Computed values

At the r2SCAN+SOC level, a (010)-oriented orthorhombic PtNbGe surface (Pnma) (5.9 Å thick film) shows a work function of 4.52 eV. At the GGA-PBEsol level, a (100) film of Ta4Cr (about 7 Å thick ({210} on the underlying cubic axes)) shows a work function of 4.04 eV. According to r2SCAN meta-GGA, a neutral S vacancy (next to 1 Hf and 2 V) in a sheet of HfVS2Se2 (36-atom cell) (remark: doubtful) has a work function of 5.70 eV. According to HSE06 hybrid DFT, a (11-20)-oriented hexagonal AlAgY surface (P-6m2) (6.9 Å thick film) (remark: doubtful: the cells may differ in a second way, such as a distortion that only some of them made, so their differences needn't come from the stated change) has a work function of 3.79 eV.